Calculated properties

| crystal | space group | case | method | remark | result |
|---|---|---|---|---|---|
| SrCaSn2O6 | Pmn21 | Na substituting for Ca, 1 in 4 | HSE06 hybrid DFT | doubtful: the moment doesn't fit the electron count, so bands are partly filled on this k-mesh | calculated largest E<sub>g</sub> near the Fermi energy 3.662 eV; calculated HOMO-LUMO gap 0.000 eV; total magnetic moment per cell 0.500 Bohr magnetons; maximum site-projected spin moment 0.045 Bohr magnetons |
| Au<sub>3</sub>Ag<sub>2</sub>(110) surface | P4/m | 18.0 Å slab | BEEF-vdW | doubtful: it includes the strain energy of another functional's geometry | γ<sub>surf</sub> 0.92 J/m^2 |
| Pt<sub>2</sub>Ag<sub>3</sub> | I4/mmm | - | HSE12 | - | average DOS within approximately ±0.2 eV of the Fermi level 0.276 states/eV per atom |
| InSbS3 | C2/m | sheet, 1 layer | r2SCAN+D3(BJ)-ATM | - | hole effective mass (harmonic mean over directions) 0.814 m_0 |
| PuRh<sub>3</sub> | Pm-3m | Sn-on-Rh substitution (Sn<sub>Rh</sub>), sublattice concentration 1/24 | r2SCAN meta-GGA | - | average DOS within approximately ±0.4 eV of the Fermi level 1.048 states/eV per atom; spin polarisation in the vicinity of the Fermi level 28.98 %; total magnetic moment per cell 29.21 Bohr magnetons; maximum site-projected spin moment 4.060 Bohr magnetons |
| Nb3Cr | C2/m | - | HSE06 hybrid DFT | - | average DOS within approximately ±0.4 eV of the Fermi level 0.685 states/eV per atom |
| RbCuC<sub>2</sub> | P4<sub>2</sub>/mmc | neutral Rb self-interstitial (Rb<sub>i</sub>), 32-atom cell, μ<sub>i</sub> = μ<sub>i</sub>(pure element) | GGA-PBEsol | - | formation energy 0.20 eV |
| In<sub>2</sub>GaAl<sub>2</sub>As<sub>5</sub> | C2/m | - | HSE06 hybrid DFT | - | average DOS within approximately ±0.4 eV of the Fermi level 0.376 states/eV per atom |
| Al<sub>2</sub>Ga<sub>2</sub>P<sub>3</sub>Sb | Cm | - | r2SCAN meta-GGA | - | volume per atom 22.3 Å3/atom |
| Bi2STeCl2 | P3m1 | - | HSE06+D3(BJ) | - | calculated largest E<sub>g</sub> near the Fermi energy 1.591 eV; calculated HOMO-LUMO gap 1.591 eV |
| NaAg<sub>3</sub>ZrSe<sub>2</sub>S<sub>2</sub> | Cmm2 | - | GGA-PBEsol | - | hole effective mass (harmonic mean over directions) 0.661 m_0; G<sub>H</sub> 12.71 GPa; E<sub>VRH</sub> 34.17 GPa; highest zone-center phonon frequency of the computed cell 372.1 cm^-1; mixing energy relative to NaAg<sub>3</sub>ZrSe<sub>4</sub> and NaAg<sub>3</sub>ZrS<sub>4</sub> in the P-43m structure -2.963 meV per atom; ν<sub>H</sub> 0.344 |
| GeO2 | Ama2 | In substituting for Ge, 1 in 12 | GGA-PBEsol | - | total magnetic moment per cell 1 Bohr magnetons; maximum site-projected spin moment 0.239 Bohr magnetons |
| LiHFeAsO<sub>5</sub> | P-1 | Pb-on-Li substitution (Pb<sub>Li</sub>), sublattice concentration 1/4 | GGA-PBEsol | not the ground state | total magnetic moment per cell 19 Bohr magnetons; maximum site-projected spin moment 3.872 Bohr magnetons |
| AgCuZnSnTe<sub>4</sub> | I-4 | Ga-on-Zn substitution (Ga<sub>Zn</sub>), sublattice concentration 1/5 | HSE06 hybrid DFT | doubtful: it includes the strain energy of another functional's geometry | substitution energy 0.58 eV |
| Ag<sub>5</sub>Cu<sub>2</sub> | C2/m | - | HSE06 hybrid DFT | - | average DOS within approximately ±0.2 eV of the Fermi level 0.229 states/eV per atom |
| Ag<sub>2</sub>Te<sub>2</sub>S | P-1 | - | HSE06 hybrid DFT | - | average DOS within approximately ±0.4 eV of the Fermi level 0.346 states/eV per atom |
| La<sub>4</sub>Te<sub>3</sub>S<sub>5</sub> | P2 | - | PET-OMAD-S (machine-learned potential) | - | ΔH<sub>f</sub> -1.52 eV/atom |
| Hf<sub>9</sub>In<sub>2</sub>Ga<sub>25</sub> | C2/m | closely spaced dopants | r2SCAN meta-GGA | - | shortest In–In distance 2.875 angstrom |
| Pd2AgSn2 | P-3m1 | - | PET-OMat-S (machine-learned potential) | - | bulk modulus 92 GPa |
| Hg<sub>4</sub>Sr<sub>3</sub>ZnO<sub>8</sub> | R-3m | - | HSE06 hybrid DFT | - | volume per atom 18.5 Å3/atom |
| SrMgAlSn2 | I-4m2 | Bi substituting for Sn, 1 in 10 | PET-MAD-S 1.6 (machine-learned potential) | - | substitution energy -0.11 eV |
| TaRuGe(11-20) surface | P-6m2 | 10.6 Å slab | r2SCAN meta-GGA | - | average DOS within approximately ±0.2 eV of the Fermi level 0.773 states/eV per atom |
| Ni<sub>4</sub>Cu<sub>3</sub>Zn | I4/mmm | Ga-on-Zn substitution (Ga<sub>Zn</sub>), sublattice concentration 1/4 | HSE06 hybrid DFT | - | average DOS within approximately ±0.4 eV of the Fermi level 0.344 states/eV per atom |
| Rh<sub>2</sub>CoAl | P3m1 | - | r2SCAN meta-GGA | - | ΔH<sub>f</sub> -0.21 eV/atom |
| MgBiO3 | R-3 | - | r2SCAN+D3(BJ)-ATM | - | volume per atom 13.4 Å3/atom |
| Y<sub>2</sub>GeO<sub>5</sub> (yttrium oxyorthogermanate) | C2/c | C-on-O substitution (C<sub>O</sub>) (site 5 of 5), sublattice concentration 1/20 | r2SCAN+rVV10 | - | total magnetic moment per cell 2 Bohr magnetons; maximum site-projected spin moment 1.043 Bohr magnetons |
| ZrSn<sub>4</sub>S<sub>2</sub>Se<sub>8</sub> | Cm | free-standing 2D crystal, 1 monolayer | HSE06+D3(BJ) | doubtful: it includes the strain energy of another functional's geometry | ΔH<sub>f</sub> -0.53 eV/atom |
| Ca<sub>4</sub>Ir<sub>2</sub>PdPtN<sub>4</sub> | Fmmm | - | PET-OMat-S (machine-learned potential) | - | v<sub>t</sub> (polycrystal) 2.572 km/s; Debye temperature derived from elastic moduli 332.3 K |
| CeRuSi<sub>3</sub>(100) surface | I4mm | 4.1 Å slab | HSE06 hybrid DFT | - | workfunction 4.18 eV |
| alpha-NiMoO4 | C2/m | Ta substituting for Mo (site 1 of 2), 1 in 4 | SCAN+rVV10 | - | total magnetic moment per cell 7 Bohr magnetons; maximum site-projected spin moment 1.640 Bohr magnetons |
| Ge3Si | Pmm2 | (010) surface, 19.5 Å film, hydrogen-capped | HSE06 hybrid DFT | - | distance between the slab's top and bottom atomic planes, not counting H 17.07 angstrom; smallest separation between two non-hydrogen atoms 2.370 angstrom |
| ScFe<sub>4</sub>P<sub>2</sub> | P4<sub>2</sub>/mnm | Pt-on-Fe substitution (Pt<sub>Fe</sub>), sublattice concentration 1/16 | r2SCAN+rVV10 | doubtful: it includes the strain energy of another functional's geometry | substitution energy -0.37 eV |